## elementary step CH3OH* → CH2OH* + H* on the Ru(0001) surface precovered by 3.1 Me-amd nm⁻², 1.59 nm² cell, Me-amd: N,N'-dimethylacetamidinate
rev-vdW-DF2 results
remark: not checked against measurements
reaction energy relative to isolated adsorbed species, without coadsorbate interactions: -0.21 eV